Calculated properties

Task: estimate the r²SCAN result for ordered Cs0.25Rb0.75Au (R-3m, rhombohedral).
Answer: calculated E_g 2.44 eV

Task: estimate the HSE06 result for NaFeSe2 (C2/c, monoclinic).
Answer: calculated E_g 1.68 eV

Q: What does r2SCAN+U give for Ni2InGaO5 (P-1, triclinic)?
A: The calculated E_g is 0.90 eV.

Q: What does r2SCAN+rVV10 give for Hf6AlP2 (P-62m)?
A: The calculated E_g is 0.00 eV.

Q: What does HSE06 give for Li6BeI8 (Fm-3m, cubic)?
A: The calculated E_g is 3.74 eV.

Task: estimate the r²SCAN result for sodium manganese(III) oxide (NaMnO2) (C2/c, monoclinic).
Answer: calculated E_g 1.19 eV

Q: What does HSE06 give for SiOI2 (Pna21)?
A: The calculated E_g is 4.65 eV.

Task: estimate the DD-r2SCANH result for AlVO4 (P2/c).
Answer: calculated E_g 3.02 eV